{"formula": "rhombohedral BiGaSe₂Te", "sg": "R3m", "case": "at 8 GPa", "xc": "r2SCAN+D3(BJ)", "density of states within about 0.2 eV of the Fermi level [states/eV per atom]": 0.184}